Simulation summary

Crystal & Space group & Functional & Mean atomic volume of the structure optimised with a machine-learned potential and not with DFT [Å³/atom] & MLIP formation energy (MLIP-relaxed structure, no DFT relaxation) [eV/atom] & ΔE$_{MLIP}$ vs. competing phases (MLIP-relaxed, not DFT-relaxed) [meV/atom] \\
\hline
LaBiScO$_{2}$ & No. 12 & a learned potential, on a structure that the potential relaxed and DFT didn't & 19.88 & -2.850 & 126 \\
CaPdSi3 & Cmmm & a learned potential, on a structure that the potential relaxed and DFT didn't & 18.03 & -0.467 & 61 \\
NaZnNi$_{2}$O$_{4}$ & No. 12 & a learned potential, on a structure that the potential relaxed and DFT didn't & 9.42 & -1.422 & 37 \\
LaNbOS$_{2}$ & No. 62 & a learned potential, on a structure that the potential relaxed and DFT didn't & 17.77 & -2.343 & 79 \\